the Ga_As defect near the Al2O3-on-In0.5Ga0.5As(110) interface (5.1 Å from interface 1 toward the In0.5Ga0.5As bulk, top (110) In0.5Ga0.5As/Al2O3 boundary, bonds to 2 Ga + 2 In) was studied in HISS (remark: one site in one model; shallow levels aren't counted), where its charge state with minimum formation energy at the In0.5Ga0.5As VBM equals 1 e and its charge state with the lowest formation energy for EF at the CBM of In0.5Ga0.5As equals -2 e.